Simulation summary

We ran MACE-MPA-0 (machine-learned potential) on Ag_Zn in ordered Mg₀.₇₅Zn₀.₂₅O (Cmmm, #65) (sublattice concentration 1/4) and found that its substitution energy is 3.19 eV.
We ran r²SCAN on Zr_Sc in rock-salt ScP (sublattice concentration 1/16) and found that its substitution energy is 0.05 eV.
When Ga_Ge in ordered Ge₀.₇₅Si₀.₂₅O₂ (R3̄, #148) (sublattice concentration 1/6) is calculated with PBEsol, the substitution energy is 0.72 eV.
We ran PBE+D3(BJ) on Se_Cl in Na₂HCl (C2/m, #12) (biaxially strained by +0.5% in the (101̄0) plane ({211} in cubic notation), substituted fraction 1/9) (remark: doubtful: it includes the strain energy of another functional's geometry) and found that its substitution energy is 3.62 eV.